- a 3-atom Sn cluster on bare α-Al2O3(0001), lowest form found, unreacted with the surface: rev-vdW-DF2 (remark: the same calculation in r2SCAN+rVV10 missed its lab check) energy gain per atom on clustering of isolated adatoms (positive if clustering is favorable) 0.87 eV, adatom detachment energy (one atom, final state an isolated adatom) 1.64 eV
- CH2CH* dissociation to C2H2* + H* on the TiN(100) surface exposing both N and Ti: r²SCAN+rVV10//rev-vdW-DF2 (remark: not checked against measurements) ΔE of reaction with adsorbates at infinite separation 1.35 eV
- CHCHC(O)CHCCHC on Ni(111): rev-vdW-DF2 (remark: this method missed its lab check) formation energy relative to CH4(g), H2O(g) and H2(g) 8.39 eV
- an isolated pair of neutral Mg and Sn atoms, lowest electronic state found, head-on collision, by centre-of-mass energy: scalar-relativistic LDA (remark: not checked against measurements) classical turning point at 1000 eV 0.522 Å, classical turning point at 3000 eV 0.3517 Å
- rhombohedral perovskite LaAlO3, N_O defect, most stable configuration of each charge state: DD-r²SCAN (remark: rough, as the host's stress is far from linear; not checked against measurements) defect relaxation volume for q = 0 2.5 Å3
- layered hexagonal (held flat) GaN with Ca on 12.5% of the cation sites and Si on 12.5% of the cation sites, stress-free, one quasi-random Ga36Ca6Si6N48 cell: DFT-LDA (remark: not checked against measurements) a-axis lattice constant 3.358 Å, c 4.533 Å
- the reaction Ta(CH3C(CH2)CH3)F4* → TaF4* + CH3C(CH2)CH3* on Al-terminated Al3Ta(110): optB88-vdW//rev-vdW-DF2 (remark: the same calculation in rev-vdW-DF2 missed its lab check; the barrier may be too low, as DFT didn't follow the whole path) forward barrier E_a,fwd, referenced to the adsorbed reactant 0.82 eV
- dissociation step *CCHCHCC → *CHCC + *CHC on the (110) facet of NiAl terminated by both Al and Ni: RPBE//rev-vdW-DF2 forward barrier E_a,fwd, referenced to the adsorbed reactant 1.76 eV
- amorphous indium gallium zinc oxide with an atomic ratio of In:Ga:Zn = 1:3:6, Zn atom (bonded to 3 O and 1 H; to 3 O without the defect; 1.91 Å from the defect) at interstitial H (charge -1; as H on metal; nearest metals Ga at 1.6 Å, Zn at 1.9 Å, Zn at 2.6 Å, Ga at 2.7 Å and Ga at 3.1 Å): HSE06 on r²SCAN geometries (remark: such values missed their lab check; a learned potential made the glass; usually not the lowest form at this charge) ⁶⁷Zn quadrupolar coupling constant C_Q 43.2 MHz
- electron-attachment-induced cleavage of vapor-phase OsOCl2 into neutral OsCl2 and the atomic oxygen anion: B2GP-PLYP-D3(BJ)//ωB97X-D3(BJ) (remark: not checked against measurements) thermochemical onset at 0 K 4.63 eV
- third transition state in the aqueous cleavage of the Si-Si bond of SiH(OH)-Si on an edge of a ten-atom cage cut from silicon and capped with H, as on a (100) face (a cluster model of silicon) by OH⁻, 3 further explicit waters, etchant at 1 mol/L, associative path; at this point: H transfer: B3LYP-D4/C-PCM Si-Si bond distance (bond to the leaving group) 4.170 Å, imaginary frequency magnitude 1566 cm⁻¹
- SiFI on Si-terminated NbSi2(10-12): rev-vdW-DF2 (remark: this method missed its lab check; some starts fell apart, so it may be short-lived) E_form using HF, SiH4, HI and H2 gases as references -2.63 eV